First-principles data

monoclinic Cs2GeSeTe(010) surface (space group P2_1/m), 6.6 Å slab; PBEsol; electron affinity 2.01 eV